Calculated properties

Compound & Symmetry & Case & Method & Remark & Result \\
\hline
InB₅N₆ & Cm, No. 8 & - & LAK & doubtful & orientationally averaged effective hole mass (harmonic average) 1.162 mₑ \\
BaSnS2 & P21/c & +2% uniaxial strain along [010], other dimensions held & r²SCAN+rVV10 & - & orientationally averaged effective hole mass (harmonic average) 0.486 mₑ; total energy per atom referenced to zero strain 1.777 meV per atom; tension-positive uniaxial stress 0.955 GPa \\
Zr₃Sn₃N₈ & R3, No. 146 & - & DFT (PBE) & doubtful & orientationally averaged effective hole mass (harmonic average) 2.699 mₑ \\
AlIn₃PAs₃ & Pm, No. 6 & 1.5 GPa & DFT (PBE) & doubtful & orientationally averaged effective hole mass (harmonic average) 0.074 mₑ \\
WMoO₄ & Cm, No. 8 & 1 GPa & PBE+D3(BJ) & - & orientationally averaged effective hole mass (harmonic average) 0.454 mₑ \\
MgLaYO₄ & I4mm, No. 107 & - & r2SCAN meta-GGA & doubtful & orientationally averaged effective hole mass (harmonic average) 1.715 mₑ \\
HfTi3O8 & C2/m & - & optB86b-vdW & - & orientationally averaged effective hole mass (harmonic average) 2.927 mₑ \\
Mg4GeSiO8 & C2/m & on the lattice of Mg4SnSiO8 & DFT (PBE) & doubtful & orientationally averaged effective hole mass (harmonic average) 3.180 mₑ \\
Al₂AsSb & R3m, No. 160 & - & DFT (PBEsol) & - & orientationally averaged effective hole mass (harmonic average) 0.219 mₑ; shear modulus (VRH average) 32.93 GPa; aggregate Young's modulus Y (VRH) 83.71 GPa; C11 109.8 GPa; C12 37.90 GPa \\
MgCd₂HgSe₄ & Cm, No. 8 & - & GLLB-SC & - & orientationally averaged effective hole mass (harmonic average) 0.290 mₑ \\
BiPb₂NbO₆ & Amm2, No. 38 & - & DFT (PBEsol) & - & orientationally averaged effective hole mass (harmonic average) 0.607 mₑ \\
cubic perovskite lead metastannate & - & - & SCAN & doubtful & orientationally averaged effective hole mass (harmonic average) 1.422 mₑ \\
CdZnSe₂ & R3m, No. 160 & - & DFT (PBEsol) & - & orientationally averaged effective hole mass (harmonic average) 0.173 mₑ \\
HfZrO₃Te & Pmm2, No. 25 & - & DFT (PBE) & doubtful: it relaxed to a cell whose proportions differ from the given one's by over 8% & orientationally averaged effective hole mass (harmonic average) 2.125 mₑ \\
Ti₂CO₆ & C222, No. 21 & - & PBE+U & doubtful & orientationally averaged effective hole mass (harmonic average) 2.165 mₑ \\
SnGeSi₄ & P3m1, No. 156 & - & revPBE & doubtful: the gap is so narrow that the bands may be inverted & orientationally averaged effective hole mass (harmonic average) 0.152 mₑ \\
Na2TaNbO6 & R3 & +2% biaxial strain in the (0001) plane, other dimensions held & r2SCAN meta-GGA & doubtful & orientationally averaged effective hole mass (harmonic average) 2.956 mₑ \\
LS2 (Li₂Si₂O₅) & Ccc2, No. 37 & +3% (001) biaxial strain & PW91 & doubtful & orientationally averaged effective hole mass (harmonic average) 4.020 mₑ \\
HfZr₂TiO₈ & I4̄, No. 82 & - & WC & - & orientationally averaged effective hole mass (harmonic average) 1.549 mₑ \\
In₃GaS₆ & R3, No. 146 & under biaxial strain of +3% in the (0001) plane, other dimensions fixed & r2SCAN meta-GGA & - & orientationally averaged effective hole mass (harmonic average) 0.758 mₑ; total energy per atom referenced to zero strain 23.72 meV per atom; average of the two in-plane principal stresses (tension taken as positive) 5.564 GPa \\
Zn₄SeTe₃ & Pmm2, No. 25 & - & DFT (PBEsol) & doubtful & orientationally averaged effective hole mass (harmonic average) 0.192 mₑ \\
cotunnite (PbCl2) & Pnma & +2.25% biaxial strain in the (010) plane, other dimensions held & DFT (PBEsol) & doubtful & orientationally averaged effective hole mass (harmonic average) 5.982 mₑ \\
K₂TaNbO₆ & P4/mmm, No. 123 & - & mBJ & doubtful & orientationally averaged effective hole mass (harmonic average) 2.065 mₑ \\
Ni₂Ti₂N₃F₃ & R3, No. 146 & -1% (0001) biaxial strain & DFT (PBE) & doubtful: the gap is so narrow that the bands may be inverted & orientationally averaged effective hole mass (harmonic average) 5.215 mₑ \\